{"formula": "amorphous In-Zn mixed oxide with a molar In-to-Zn ratio of 1:5", "case": "O atom (of a hydroxyl; neighbours Zn at 2.04 Å (which has 4 O), Zn at 2.06 Å (4 O), In at 2.47 Å (6 O); H at 0.989 Å; 0.99 Å from the defect) at interstitial H (charge +1; as a hydroxyl; nearest metals Zn at 2.4 Å, Zn at 2.4 Å, Zn at 2.5 Å, In at 2.7 Å and Zn at 2.7 Å)", "xc": "HSE06 on r²SCAN geometries", "remark": "such values missed their lab check; a learned potential made the glass", "¹⁷O quadrupole coupling constant (C_Q) [MHz]": -4.11, "electric field gradient asymmetry parameter": 0.49}
{"formula": "clean Pt(111)", "case": "ordered monolayer of the carboxylic acid C13H23F3O2 (R-COOH → RCOO* + ½ H2, R = 12,12,12-trifluorododecyl), surface density 5 molecules per nm², 1 in each cell", "xc": "rev-vdW-DF2", "remark": "this kind of calculation missed its lab check; such tilts were far too large", "chain tilt angle from the surface normal [°]": 31}
{"formula": "SiHCl3(a) → SiHCl2(a) + Cl(a) on Si-terminated TaSi2(10-12) predosed to a coverage of 17.7 Ta atoms/nm²", "case": "A = 1.53 nm²", "xc": "harmonic transition-state theory on rev-vdW-DF2", "remark": "this method missed its lab check on clean surfaces' barriers; the layer has a lower arrangement that the search missed; the saddle is mainly another motion than the bond's breaking; further bonds break past the saddle", "log10 of the fraction of gas-phase collisions with the surface that lead to reaction at 300 °C": 0.0}
{"formula": "bare α-quartz SiO2(0001), closed by siloxane bridges", "case": "gain peak (mostly the antisymmetric Si-O stretch of O bonded to two Si) in the infrared difference spectrum (after less before, reacting groups only, field normal to the surface, 20 cm-1 line width) of the step SiMe3(NMe2) → SiMe3* + NMe2*, 1.4 nm² cell", "xc": "r²SCAN+rVV10", "remark": "such values missed their lab check in r2SCAN+rVV10; the product may have lower forms", "harmonic frequency [1/cm]": 1093}
{"formula": "reaction Ru(C6H6)(chd)* → Ru(C6H6)* + chd* on Al/Ru-terminated RuAl(110)", "case": "chd: 1,3-cyclohexadiene", "xc": "rev-vdW-DF2", "remark": "this method missed its lab check; the path may rise further; only an estimate, as no saddle converged", "ETS − EIS, with the adsorbed reactant as initial state [eV]": 1.39, "ETS relative to the gas-phase reactant [eV]": 0.28}
{"formula": "pristine p(2×2)-reconstructed Ge(100) with buckled dimers", "case": "surface Ge atom (bonded to 3 Ge, and to Al of the adsorbate; 0.3 Å below the adsorbate-free surface's top heavy atom; one of 2 alike) beside the adsorbed product of the step AlCl3 → AlCl2* + Cl*, adsorbate coverage of 0.78 per nm²", "xc": "r²SCAN+rVV10", "remark": "the product may have lower forms", "minimum bond distance r_min(Ge–Ge) [Å]": 2.47, "longest Ge–Ge bond [Å]": 2.52, "length of the Ge-Al bond to the adsorbed species [Å]": 2.57}
{"formula": "solid Os(tfac)2(CO)2", "case": "molecular crystal, space group P-1, 2 formula units per primitive cell, hypothetical packing copied from the Ru analogue, an ordered model of a disordered crystal", "xc": "rev-vdW-DF2", "remark": "this method missed its lab check on differences between like compounds", "zero-point energy change on sublimation [kJ mol⁻¹]": -2.7}
{"formula": "bulk crystalline BaF2", "sg": "Fm-3m", "case": "etch reaction BaF2(s) + 2 C2H6(g) → Ba(C2H5)2(g) + 2 HF(g)", "xc": "rev-vdW-DF2//r²SCAN+rVV10", "remark": "only r2SCAN+rVV10 has a lab check's verdict", "total reaction energy per atom removed [eV]": 9.41}
{"formula": "surface reaction HCOOH_ads → CHOH_ads + O_ads on Mo(110) with 1.7 × 10¹⁴ cm⁻² of preadsorbed (CH3)3CN", "case": "A = 1.75 nm²", "xc": "RPBE//rev-vdW-DF2", "remark": "the clean surface's cell may differ in width", "change in transition-state energy from the clean surface, with both energies relative to the gas [eV]": 0.05}
{"formula": "F at an N vacancy near the interface of hexagonal BN with monolayer MoS2", "case": "1.8 Å into the h-BN from interface 1", "xc": "TASK", "remark": "one site in one model; one charge is only metastable; includes a wider rearrangement of the stack; the same calculation in HSE06 missed its lab check", "(+2/+1) charge transition level above the VBM of monolayer MoS2 [eV]": 1.77}
{"formula": "single Nb atom adsorbed at the B step edge (triangular microfacet) of Rh(111)", "xc": "transition-state theory on r²SCAN+rVV10 with PBEsol's prefactor", "remark": "this method missed its lab check on barriers; the adatom is metastable, as it's lower once it enters or rearranges the surface; the slab's magnetism may be an artefact", "ledge-diffusion hop rate per path along the step bottom at 25 °C [s⁻¹]": 97000, "ledge-diffusion hop rate per path along the step bottom at 100 °C [s⁻¹]": 2.7e+06, "ledge-diffusion hop rate per path along the step bottom at 250 °C [s⁻¹]": 1.2e+08, "ledge-diffusion hop rate per path along the step bottom at 400 °C [s⁻¹]": 9.6e+08}
{"formula": "one Al atom replacing an N atom in the topmost plane of the TiN(100) surface", "case": "Al moves off-site on relaxation", "xc": "rev-vdW-DF2", "Δz of Al from the topmost clean-surface atoms (positive outward) [Å]": 1.45, "Al displacement from the ideal lattice site [Å]": 1.45, "minimum Al–Ti interatomic distance [Å]": 2.72, "Al Bader charge [e]": -0.55, "maximum displacement of the host atoms [Å]": 0.14}